Computed values

- RuSi (Pm-3m), in hydrostatic tension: r2SCAN meta-GGA (remark: past the first instability in r2SCAN) length of the most stretched Ru–Si bond at 6% mean linear strain 2.674 Å, length of the most stretched Ru–Si bond at 8% mean linear strain 2.725 Å, length of the most stretched Ru–Si bond at 10% mean linear strain 2.775 Å, length of the most stretched Ru–Si bond at 12% mean linear strain 2.826 Å, length of the most stretched Ru–Si bond at 14% mean linear strain 2.876 Å, length of the most stretched Ru–Si bond at 16% mean linear strain 2.927 Å